Simulation summary

Calculations on substitutional lead on the hafnium site (PbHf) in monoclinic hafnia (charge -1, spin 1/2, about C1 symmetry, nucleus: O with 2 Hf at 1.99 to 2.08 Å and 1 Pb at 2.18 Å, 2.18 Å from the atom with the most spin) with r²SCAN on HSE06 geometries (remark: this charge is never the stable one; in a test radical the isotropic part was over 25% off the all-electron value) yield an isotropic ¹⁷O hyperfine coupling a of -64.0 MHz and an axial ¹⁷O hyperfine coupling b (A∥ = a + 2b) of -15.2 MHz. With hybrid DFT (HSE06), we obtain for Hf on Ge's site next to a vacancy of Ge in α-quartz GeO2 (P3121) (charge -1, spin 1/2, about C1 symmetry, nucleus: O with 1 Ge at 1.70 Å and 1 Hf at 2.10 Å, part of the defect, 2.51 Å from the atom with the most spin) an isotropic ¹⁷O hyperfine coupling a of -8.87 MHz, an axial ¹⁷O hyperfine coupling b (A∥ = a + 2b) of -4.33 MHz, a quadrupole coupling eQVzz/h of ¹⁷O of -6.91 MHz, a field-gradient asymmetry η of 0.05, a net spin on the atom (in its Voronoi cell) of 0.024 electrons and a net s spin on the atom (in its PAW sphere) of 0.001 electrons. With DD-PBE0 on HSE06 geometries, we obtain for substitutional boron on the magnesium site neighboring substitutional scandium on the magnesium site (BMg–ScMg) in magnesia (MgO) (Fm-3m) (charge +1, spin 1/2, about Cs symmetry, nucleus: O with 4 Mg at 1.98 to 2.12 Å and 1 Sc at 2.04 Å, 2.76 Å from the atom with the most spin, mean of 2 alike) an isotropic ¹⁷O hyperfine coupling a of -42.7 MHz, an axial ¹⁷O hyperfine coupling b (A∥ = a + 2b) of -5.00 MHz, a quadrupole coupling eQVzz/h of ¹⁷O of 1.57 MHz and a net spin on the atom (in its Voronoi cell) of 0.045 electrons. Calculations on substitutional gallium on the zirconium site neighboring substitutional tantalum on the zirconium site (GaZr–TaZr) in monoclinic zirconium dioxide (charge +1, spin 1/2, about C1 symmetry, nucleus: O with 3 Zr at 2.04 to 2.19 Å, 2.74 Å from the atom with the most spin) with r²SCAN on HSE06 geometries (remark: a lower, rearranged state exists; in a test radical the isotropic part was over 25% off the all-electron value) yield an isotropic ¹⁷O hyperfine coupling a of -13.2 MHz and an axial ¹⁷O hyperfine coupling b (A∥ = a + 2b) of -11.2 MHz. Calculations on substitutional carbon on the oxygen site neighboring substitutional chlorine on the oxygen site (CO–ClO) in β-gallium(III) oxide (C2/m) (charge 0, spin 1/2, on the O site with 3 Ga at a mean 1.91 Å and the O site with 4 Ga at a mean 2.01 Å, about Cs symmetry, nucleus: O with 4 Ga at 1.86 to 2.14 Å, 2.79 Å from the atom with the most spin, mean of 2 alike) with DD-PBE0 on HSE06 geometries (remark: this charge is never the stable one) yield an isotropic ¹⁷O hyperfine coupling a of -15.0 MHz, an axial ¹⁷O hyperfine coupling b (A∥ = a + 2b) of -5.66 MHz, a quadrupole coupling eQVzz/h of ¹⁷O of -2.93 MHz and a net spin on the atom (in its Voronoi cell) of 0.030 electrons. With r²SCAN on HSE06 geometries, we obtain for substitutional magnesium on the aluminum site neighboring substitutional magnesium on the aluminum site (MgAl–MgAl) in theta-aluminum oxide (charge +1, spin 3/2, on the Al site with 4 O at a mean 1.77 Å and the Al site with 6 O at a mean 1.93 Å, about C1 symmetry, nucleus: O with 3 Al at 1.79 to 1.97 Å, 4.74 Å from the atom with the most spin) (remark: in a test radical the isotropic part was over 25% off the all-electron value) an isotropic ¹⁷O hyperfine coupling a of -20.4 MHz and an axial ¹⁷O hyperfine coupling b (A∥ = a + 2b) of -15.9 MHz. With hybrid DFT (HSE06), we obtain for substitutional gallium on the hafnium site neighboring substitutional lanthanum on the zirconium site (GaHf–LaZr) in ordered Hf$_{0.5}$Zr$_{0.5}$O$_2$ (Pc) (polar orthorhombic phase, Hf and Zr in alternate (001) planes, charge -1, spin 1/2, about C1 symmetry, nucleus: O with 1 Hf at 2.12 Å, 1 O at 2.13 Å and 2 Zr at 2.15 to 2.19 Å, with the most spin) (remark: this charge is never the stable one) an isotropic ¹⁷O hyperfine coupling a of -69.5 MHz, an axial ¹⁷O hyperfine coupling b (A∥ = a + 2b) of -83.2 MHz, a quadrupole coupling eQVzz/h of ¹⁷O of -7.51 MHz, a field-gradient asymmetry η of 0.24, a net spin on the atom (in its Voronoi cell) of 0.505 electrons and a net s spin on the atom (in its PAW sphere) of 0.012 electrons. With DD-PBE0 on HSE06 geometries, we obtain for a missing silicon atom (VSi) in hafnium orthosilicate (HfSiO$_4$) (I4$_1$/amd) (charge +2, spin 2, about Cs symmetry, nucleus: O with 1 O at 1.32 Å and 1 Hf at 2.27 Å, 6.44 Å from the atom with the most spin) (remark: a lower, rearranged state exists; the state is in doubt) an isotropic ¹⁷O hyperfine coupling a of -13.3 MHz, an axial ¹⁷O hyperfine coupling b (A∥ = a + 2b) of -23.9 MHz and a net spin on the atom (in its Voronoi cell) of 0.554 electrons. With r²SCAN on HSE06 geometries, we obtain for substitutional silver on the zinc site neighboring substitutional indium on the zinc site (AgZn–InZn) in wurtzite zinc(II) oxide (P6$_3$mc) (charge +1, spin 1/2, about C1 symmetry, nucleus: O with 4 Zn at 1.97 to 2.01 Å, 3.06 Å from the atom with the most spin) (remark: in a test radical the isotropic part was over 25% off the all-electron value) an isotropic ¹⁷O hyperfine coupling a of -9.31 MHz and an axial ¹⁷O hyperfine coupling b (A∥ = a + 2b) of -2.36 MHz. With hybrid DFT (HSE06), we obtain for substitutional tin on the silicon site neighboring copper at an interstitial site (Sn$_{Si}$–Cu$_{i}$) in alpha-quartz silicon dioxide (charge 0, spin 1/2, about C1 symmetry, nucleus: O with 1 Si at 1.61 Å, 1 Cu at 2.05 Å and 1 Sn at 2.11 Å, 2.11 Å from the atom with the most spin) (remark: this charge is never the stable one) an isotropic ¹⁷O hyperfine coupling a of -135 MHz, an axial ¹⁷O hyperfine coupling b (A∥ = a + 2b) of -25.1 MHz, a quadrupole coupling eQVzz/h of ¹⁷O of -2.85 MHz, a field-gradient asymmetry η of 0.85, a net spin on the atom (in its Voronoi cell) of 0.157 electrons and a net s spin on the atom (in its PAW sphere) of 0.015 electrons. Calculations on substitutional titanium on the lanthanum site (TiLa) in hexagonal lanthana (P-3m1) (charge 0, spin 1/2, about Cs symmetry, nucleus: O with 1 Ti at 1.98 Å and 3 La at 2.36 to 2.37 Å, 1.98 Å from the atom with the most spin) with r²SCAN on HSE06 geometries (remark: in a test radical the isotropic part was over 25% off the all-electron value) yield an isotropic ¹⁷O hyperfine coupling a of -3.35 MHz and an axial ¹⁷O hyperfine coupling b (A∥ = a + 2b) of -6.30 MHz.